Calculated properties

Formula & Space group & System & experiment & Method & Remark & Result \\
\hline
sodium cadmium arsenide NaCdAs & Pnma & - & - & HSE06 & - & computed largest eigenvalue gap in the neighborhood of the Fermi level 0.237 eV; computed energy of the lowest unoccupied state relative to the highest occupied state 0.237 eV \\
strontium zinc oxide (SrZnO₂) & Pnma & (100)-oriented surface, film thickness 14.5 Å & - & BEEF-vdW & doubtful: the cells may differ in a second way, such as a distortion that only some of them made, so their differences needn't come from the stated change & E_vac − E_CBM 4.27 eV \\
c-boron nitride & - & substitutional palladium impurity at the boron site, site fraction 1/27 & undoped BN (zincblende, F-43m): band gap 6.4 eV (300 K) & HSE06 & - & computed largest eigenvalue gap in the neighborhood of the Fermi level 1.982 eV; computed energy of the lowest unoccupied state relative to the highest occupied state 1.215 eV; total magnetic moment per cell 2.999 Bohr magnetons; max. atomic spin moment ms 1.363 Bohr magnetons \\
strontium tantalum oxide Sr₃Ta₂O₇ & I4/mmm & neutral tantalum vacancy, 24 atoms per supercell & - & HSEsol & - & average DOS within approximately ±0.4 eV of the Fermi level 0.260 states/eV per atom \\
Zr-Co-Pt compound ZrCoPt₂ & - & thin film exposing the (100) face, approximately 8 Å in thickness, {110}-oriented with respect to the parent tetragonal axes & - & PBEsol & - & cell parameter a 3.887 Å; cell parameter along the b axis 7.981 Å; average nearest-neighbor distance 2.659 Å; separation of the outermost nuclei along the surface normal 5.812 Å \\
molybdenum cobalt germanide MoCoGe & Pnma & - & - & PBEsol & - & volume per atom 13.0 Å³ per atom \\
sodium iron selenide Na₂FeSe₂ & Ibam & neutral iron interstitial, 30 atoms per supercell & - & TASK & not the ground state & total magnetic moment per cell 26 Bohr magnetons; max. atomic spin moment ms 3.485 Bohr magnetons \\
Eu-Zn-Sn compound EuZn₂Sn₂ & P4/nmm & neutral tin vacancy (5-fold site), 30 atoms per supercell & - & PBEsol & - & average outward displacement of the defect's nearest neighbors -0.755 Å; maximum host-atom displacement Δr_max 1.946 Å \\